{"compound": "KMnFeO4", "space_group": "P2_1/m, no. 11", "system": "temperature: 300", "method": "Boltzmann equation in r2SCAN+U", "mode-averaged phonon linewidth normalized by frequency at 300 K in r2SCAN with a Hubbard U correction [%]": 1.5, "κC/(κP + κC) at T = 300 K (r2SCAN+U phonon BTE) [%]": 4.61}
{"compound": "copper(II) tantalate (CuTa2O6)", "space_group": "Pbcn, no. 60", "system": "temperature: 300", "method": "Boltzmann equation in r2SCAN+U", "mode-averaged phonon linewidth normalized by frequency at 300 K in r2SCAN with a Hubbard U correction [%]": 1.6, "κC/(κP + κC) at T = 300 K (r2SCAN+U phonon BTE) [%]": 9.72}
{"compound": "Gd7ScMo6O30", "space_group": "R-3, no. 148", "system": "temperature: 300", "method": "Boltzmann equation in r2SCAN+U", "mode-averaged phonon linewidth normalized by frequency at 300 K in r2SCAN with a Hubbard U correction [%]": 3.8, "κC/(κP + κC) at T = 300 K (r2SCAN+U phonon BTE) [%]": 42.65}
{"compound": "TlV2O5", "space_group": "P2_1/c, no. 14", "system": "temperature: 300", "method": "Boltzmann equation in r2SCAN+U", "mode-averaged phonon linewidth normalized by frequency at 300 K in r2SCAN with a Hubbard U correction [%]": 8.5}